First-principles data

MgCdTe2 (C2/m), neutral Mg-on-Cd antisite, 48-atom cell by r²SCAN (remark: doubtful: the average over energy may be far from the value at the Fermi level itself, and can even change the other way) -> mean density of states in a window of roughly ±0.4 eV centred on E$_{F}$ 0.229 states/eV per atom
PdAsO$_{4}$ (I4$_{1}$md, #109) by SevenNet-0 (machine-learned potential) -> modulus of rigidity (Hill average) 53.45 GPa, E$_{Hill}$ 144.1 GPa, second-order elastic constant C$_{11}$ 292.7 GPa, second-order elastic constant C$_{12}$ 7.12 GPa, second-order elastic constant C$_{13}$ 135.9 GPa, second-order elastic constant C$_{33}$ 352.9 GPa
Pd2NiAu3Sn6 (C2/m), (110) surface, 12.1 Å film by GGA-PBEsol -> γ$_{surf}$ 1.01 J m⁻²
CdZn$_{4}$S$_{5}$ (100) (Imm2, #44), d$_{slab}$ = 3.8 Å by DFT-LDA -> EA 3.64 eV
Cs2HfCl4Br2 (C2/m), (110) surface, 12.7 Å film by GGA-PBEsol -> EA 2.28 eV
ScSbSe (110) (P4/nmm, #129), d$_{slab}$ = 5.4 Å by r2SCAN+rVV10 -> γ$_{surf}$ 0.63 J m⁻²
HfCrRuAl (110) (F$\bar{4}$3m, #216), d$_{slab}$ = 6.6 Å by mBEEF -> electron work function 4.41 eV
In4Ga3N7 (R3m), neutral In-on-Ga antisite (site 1 of 3), 42-atom cell by r²SCAN -> calculated largest energy gap near the Fermi level 0.279 eV, calculated highest occupied to lowest unoccupied eigenvalue gap 0.279 eV
In$_{7}$N$_{6}$As (P1, #1), $\mathrm{S_{N}}$ defect (site 3 of 6), 1 in every 12 substituted by GGA-PBEsol -> ΔE$_{sub}$ -0.60 eV
Cu$_{2}$Al$_{2}$SSe$_{3}$ (C2, #5), $\mathrm{Co_{Cu}}$ defect, x_Co = 25% by WC -> total magnetization of the cell 2 μ_B, maximum spin magnetic moment on a single atom 1.674 μ_B
PdAs$_{2}$O$_{6}$ (11$\bar{2}$0) (P$\bar{3}$1m, #162), d$_{slab}$ = 9.8 Å by GGA-PBEsol -> ionization energy 6.58 eV
La$_{2}$Ni$_{3}$Pd$_{3}$Au (Cm, #8) by r²SCAN (remark: doubtful: the cell and its end members may not have kept one structure) -> ΔH$_{mix}$ relative to La$_{2}$Ni$_{3}$Pd$_{4}$ (Fmmm) and La$_{2}$Ni$_{3}$Au$_{4}$ (Fmmm) -10.68 meV per atom
ZnIr$_{2}$Sn$_{2}$ (10$\bar{1}$0) (P$\bar{3}$m1, #164), d$_{slab}$ = 11.3 Å by r²SCAN -> γ$_{surf}$ 1.59 J m⁻²
MgS (101) (P4$_{2}$/mnm, #136), d$_{slab}$ = 10.5 Å by HSE12 -> ionization energy 7.18 eV
BeZn$_{6}$S$_{4}$Te$_{3}$ (Cm, #8), $\mathrm{Cd_{Zn}}$ defect (site 3 of 6), 1 in every 12 substituted by HSE -> calculated largest energy gap near the Fermi level 1.960 eV, calculated highest occupied to lowest unoccupied eigenvalue gap 1.960 eV
SrCa$_{2}$Zn$_{2}$ (100) (Cmmm, #65), d$_{slab}$ = 4.4 Å by r²SCAN -> average nearest-neighbour interatomic distance 2.871 Å, slab thickness between the outermost nuclei 2.421 Å, minimum atomic pair distance r$_{min}$ 2.477 Å
LiIrSn4 (Fmmm), Cu substituting for Li, 1 in 4 by HSE (remark: doubtful: it includes the strain energy of another functional's geometry) -> ΔE$_{sub}$ 1.06 eV
TiMn2Al (Fm-3m) by r²SCAN (remark: doubtful) -> mean density of states in a window of roughly ±0.4 eV centred on E$_{F}$ 0.749 states/eV per atom, spin polarization near the Fermi level -16.47 %, maximum spin magnetic moment on a single atom 2.769 μ_B
TiAlN (100) (I$\bar{4}$m2, #119), d$_{slab}$ = 8.3 Å by rMS-RPBEl (remark: doubtful: it includes the strain energy of another functional's geometry) -> γ$_{surf}$ 0.98 J m⁻²
KNaCu$_{2}$Te$_{2}$ (11$\bar{2}$0) (P$\bar{3}$m1, #164), d$_{slab}$ = 6.6 Å by SCAN+rVV10 -> calculated smallest direct gap 1.849 eV
TaWRu6 (P4/mmm) by DFT-LDA -> mean density of states in a window of roughly ±0.4 eV centred on E$_{F}$ 1.025 states/eV per atom
ScZr2Co (Pnma), (001) surface, 8.5 Å film by r²SCAN -> average nearest-neighbour interatomic distance 2.481 Å, slab thickness between the outermost nuclei 6.927 Å, minimum atomic pair distance r$_{min}$ 2.400 Å
Hf$_{5}$Mn$_{4}$Ru (110) (P4/mmm, #123), d$_{slab}$ = 8.9 Å by GGA-PBEsol -> γ$_{surf}$ 2.37 J m⁻²
ZrTa$_{5}$Mo$_{6}$ (001) (Immm, #71), d$_{slab}$ = 20.4 Å by GGA-PBEsol -> mean density of states in a window of roughly ±0.2 eV centred on E$_{F}$ 0.845 states/eV per atom
Sc$_{3}$Rh$_{2}$In$_{3}$ (10$\bar{1}$0) (P$\bar{6}$2m, #189), d$_{slab}$ = 19.2 Å by rMS-RPBEl -> electron work function 3.31 eV
NbTi2Mo2S10 (Cm), sheet, 2 layers by r2SCAN+D3(BJ) -> electron work function 6.21 eV
Sr$_{2}$ScBiO$_{6}$ (P2$_{1}$/c, #14), $\mathrm{Ba_{Sr}}$ defect, 1 in every 8 substituted by HSE -> calculated largest energy gap near the Fermi level 3.824 eV, calculated highest occupied to lowest unoccupied eigenvalue gap 3.824 eV
SnPb$_{5}$SeTe$_{2}$S$_{3}$ (Pm, #6) by r²SCAN (remark: doubtful: two programs disagree under PBEsol) -> average electron effective mass 0.57 m_0
VRu2Si (P4/mmm), Cr substituting for V, 1 in 8 by GGA-PBEsol (remark: doubtful) -> mean density of states in a window of roughly ±0.4 eV centred on E$_{F}$ 0.915 states/eV per atom
stillwellite-type LaBSiO$_{5}$ (P3$_{1}$, #144), $\mathrm{v_{O}}^{0}$ defect (site 3 of 5), 24-atom supercell by HSE -> calculated largest energy gap near the Fermi level 5.166 eV, calculated highest occupied to lowest unoccupied eigenvalue gap 5.166 eV
SrLa$_{2}$Ag (P4mm, #99) by PET-OMAD-S (machine-learned potential) (remark: doubtful: it relaxed to a cell whose proportions differ from the given one's by over 8%) -> cell volume per atom 32.3 Å^3/atom
InGa$_{4}$AsSb$_{4}$ (Imm2, #44) by PET-MAD-S 1.6 (machine-learned potential) -> minimum optical phonon frequency ω$_{min}$ at the Γ point (imaginary modes negative) 49.16 cm^-1